Calculations on a two-Si-coordinated N dangling bond with extra H near the interface of Si3N4 and the polar faces of GaN (a-Si3N4/GaN(0001) Ga-face, interface 1, 3.3 Å into the a-Si3N4) with hybrid DFT (HSE06) (remark: one site in one model; a lower structure may be missing; a form with H as a separate proton is probably lower; not checked against measurements) yield a binding energy (positive if bound) relative to interstitial H 1.8 Å into the amorphous Si3N4 (Fermi level at the VBM of GaN) of -1.09 eV.